crystal & space group & theory & mean atomic volume [Å3/atom] \\
\hline
La$_3$ScN & #221 & RPBE & 28.7 \\